Computed values

compound  symmetry  case  functional  result
FeRh2S4  P-1, #2  cell parameters taken from FeRh2Se4  PBEsol+DMFT  largest persistent d-electron local moment in the paramagnet 3.032 μB; max. d-shell μ_inst 3.156 μB
CaSrCrSnO6  F-43m, #216  -  PBEsol+DMFT  largest persistent d-electron local moment in the paramagnet 1.951 μB; max. d-shell μ_inst 2.288 μB
NbWB2  Amm2  -  PBEsol+DMFT  largest persistent d-electron local moment in the paramagnet 0.095 μB; max. d-shell μ_inst 1.677 μB; quasi-particle mass in units of the bare band mass 1.032
FePd4Ni4  C2/m  -  PBEsol+DMFT  largest persistent d-electron local moment in the paramagnet 2.893 μB; max. d-shell μ_inst 3.021 μB
Mn2CuAu3  Cmmm, #65  sheared by +2.4% between the [001] and [100] axes  PBEsol+DMFT  largest persistent d-electron local moment in the paramagnet 3.782 μB; max. d-shell μ_inst 3.876 μB
Co2Pt2PdNi  P4mm  -  PBEsol+DMFT  largest persistent d-electron local moment in the paramagnet 1.570 μB; max. d-shell μ_inst 1.888 μB; quasi-particle mass in units of the bare band mass 3.238
CoNiAgCu  Pmm2, #25  -  PBEsol+DMFT  largest persistent d-electron local moment in the paramagnet 1.449 μB; max. d-shell μ_inst 1.790 μB; quasi-particle mass in units of the bare band mass 4.690
Fe2PdAlC  P4/mmm  -  PBEsol+DMFT  largest persistent d-electron local moment in the paramagnet 1.019 μB; max. d-shell μ_inst 1.952 μB; quasi-particle mass in units of the bare band mass 2.622
Fe4PtPd3  P4/mmm, #123  cell parameters taken from Fe4CoPd3  PBEsol+DMFT  largest persistent d-electron local moment in the paramagnet 2.730 μB; max. d-shell μ_inst 2.886 μB
CsFe2As2  I4/mmm, #139  -  PBEsol+DMFT  largest persistent d-electron local moment in the paramagnet 0.859 μB; max. d-shell μ_inst 1.932 μB; quasi-particle mass in units of the bare band mass 2.088
MnFe5Co6  Cmmm, #65  -  PBEsol+DMFT  largest persistent d-electron local moment in the paramagnet 1.528 μB; max. d-shell μ_inst 2.371 μB; quasi-particle mass in units of the bare band mass 2.631
CrWMo2C2N2  P-3m1, #164  -  PBEsol+DMFT  largest persistent d-electron local moment in the paramagnet 0.118 μB; max. d-shell μ_inst 1.905 μB; quasi-particle mass in units of the bare band mass 1.152